{"formula": "InAl5P3Sb3", "sg": "P3m1", "xc": "PBEsol", "volume [Å³ per atom]": 25.3}
{"formula": "zinc monoselenide", "sg": "P63mc", "xc": "DD-r2SCANH", "theoretical smallest direct gap [eV]": 2.842, "experimental value": "ZnSe (F-43m): band gap 2.8 eV (0 K)"}